parakeldyshite (Na2ZrSi2O7) (P-1, triclinic), n-type conduction by r2SCAN + spin-orbit coupling => S at carrier concentration 1e+18 cm⁻³ and T = 300 K -448 μV K⁻¹, S at carrier concentration 1e+19 cm⁻³ and T = 300 K -255 μV K⁻¹, S at carrier concentration 1e+20 cm⁻³ and T = 300 K -98 μV K⁻¹, S at carrier concentration 1e+21 cm⁻³ and T = 300 K -40 μV K⁻¹
trigonal Mg3Bi2, n-type conduction by r2SCAN + spin-orbit coupling (remark: The undoped crystal's own electrons and holes change the coefficient by 10 μV/K or more up to 10²⁰ per cm³ at 300 K, up to 10²⁰ at 600 K and up to 10²⁰ at 900 K, and the second set's often at heavier doping and lower temperature too. Those values hang on the overlap, and on giving electrons and holes the same relaxation time. r2SCAN can close a real gap. HSE06 gives these bands no gap) => S at carrier concentration 1e+18 cm⁻³ and T = 300 K -49 μV K⁻¹, S at carrier concentration 1e+19 cm⁻³ and T = 300 K -50 μV K⁻¹, S at carrier concentration 1e+20 cm⁻³ and T = 300 K -55 μV K⁻¹, S at carrier concentration 1e+21 cm⁻³ and T = 300 K -32 μV K⁻¹
CaSiF6 (Fm-3m, cubic), positive charge carriers (holes) by HSE06 + spin-orbit coupling (remark: The holes are so heavy that they may hop rather than move in bands, which the calculation assumes) => S at carrier concentration 1e+18 cm⁻³ and T = 300 K 843 μV K⁻¹, S at carrier concentration 1e+19 cm⁻³ and T = 300 K 645 μV K⁻¹, S at carrier concentration 1e+20 cm⁻³ and T = 300 K 446 μV K⁻¹, S at carrier concentration 1e+21 cm⁻³ and T = 300 K 248 μV K⁻¹
MgGa2Te4 (I-4, tetragonal), positive charge carriers (holes) by r2SCAN + spin-orbit coupling => S at carrier concentration 1e+18 cm⁻³ and T = 300 K 512 μV K⁻¹, S at carrier concentration 1e+19 cm⁻³ and T = 300 K 316 μV K⁻¹, S at carrier concentration 1e+20 cm⁻³ and T = 300 K 138 μV K⁻¹, S at carrier concentration 1e+21 cm⁻³ and T = 300 K 41 μV K⁻¹
Bi4O4Se3 (Amm2, orthorhombic), positive charge carriers (holes) by HSE06 + spin-orbit coupling => S at carrier concentration 1e+18 cm⁻³ and T = 300 K 505 μV K⁻¹, S at carrier concentration 1e+19 cm⁻³ and T = 300 K 308 μV K⁻¹, S at carrier concentration 1e+20 cm⁻³ and T = 300 K 122 μV K⁻¹, S at carrier concentration 1e+21 cm⁻³ and T = 300 K 10 μV K⁻¹
BaSrMgP2 (Cmc21), electrons by HSE06 + spin-orbit coupling => S at carrier concentration 1e+18 cm⁻³ and T = 300 K -396 μV K⁻¹, S at carrier concentration 1e+19 cm⁻³ and T = 300 K -206 μV K⁻¹, S at carrier concentration 1e+20 cm⁻³ and T = 300 K -66 μV K⁻¹
Sn2SiF8 (C2/m, monoclinic), n-type conduction by r2SCAN + spin-orbit coupling => S at carrier concentration 1e+18 cm⁻³ and T = 300 K -673 μV K⁻¹, S at carrier concentration 1e+19 cm⁻³ and T = 300 K -475 μV K⁻¹, S at carrier concentration 1e+20 cm⁻³ and T = 300 K -279 μV K⁻¹, S at carrier concentration 1e+21 cm⁻³ and T = 300 K -96 μV K⁻¹
CaBiO3 (R3, rhombohedral), n-type conduction by r2SCAN + spin-orbit coupling => S at carrier concentration 1e+18 cm⁻³ and T = 300 K -740 μV K⁻¹, S at carrier concentration 1e+19 cm⁻³ and T = 300 K -542 μV K⁻¹, S at carrier concentration 1e+20 cm⁻³ and T = 300 K -346 μV K⁻¹, S at carrier concentration 1e+21 cm⁻³ and T = 300 K -163 μV K⁻¹
Hg3BeTe4 (I-42m), holes by HSE06 + spin-orbit coupling => S at carrier concentration 1e+18 cm⁻³ and T = 300 K 387 μV K⁻¹, S at carrier concentration 1e+19 cm⁻³ and T = 300 K 221 μV K⁻¹, S at carrier concentration 1e+20 cm⁻³ and T = 300 K 93 μV K⁻¹, S at carrier concentration 1e+21 cm⁻³ and T = 300 K 25 μV K⁻¹
zeolite Li-A(BW) (LiAlSiO4·H2O), positive charge carriers (holes) by HSE06 + spin-orbit coupling (remark: The holes are so heavy that they may hop rather than move in bands, which the calculation assumes) => S at carrier concentration 1e+18 cm⁻³ and T = 300 K 761 μV K⁻¹, S at carrier concentration 1e+19 cm⁻³ and T = 300 K 563 μV K⁻¹, S at carrier concentration 1e+20 cm⁻³ and T = 300 K 365 μV K⁻¹, S at carrier concentration 1e+21 cm⁻³ and T = 300 K 169 μV K⁻¹
ErOF (R-3m), holes by r2SCAN + spin-orbit coupling => S at carrier concentration 1e+18 cm⁻³ and T = 300 K 725 μV K⁻¹, S at carrier concentration 1e+19 cm⁻³ and T = 300 K 527 μV K⁻¹, S at carrier concentration 1e+20 cm⁻³ and T = 300 K 328 μV K⁻¹, S at carrier concentration 1e+21 cm⁻³ and T = 300 K 133 μV K⁻¹
YBi(PO4)2 (I-4m2), electrons by r2SCAN + spin-orbit coupling => S at carrier concentration 1e+18 cm⁻³ and T = 300 K -610 μV K⁻¹, S at carrier concentration 1e+19 cm⁻³ and T = 300 K -413 μV K⁻¹, S at carrier concentration 1e+20 cm⁻³ and T = 300 K -224 μV K⁻¹, S at carrier concentration 1e+21 cm⁻³ and T = 300 K -97 μV K⁻¹